Simulation summary

P at the Σ7 (321)[-111] symmetric tilt grain boundary in bcc W, substituting on the most open W site, one solute atom per 0.94 nm² by r²SCAN (remark: this method missed its lab check) → segregation energy from a substitutional site in bulk W (negative if bound) -0.91 eV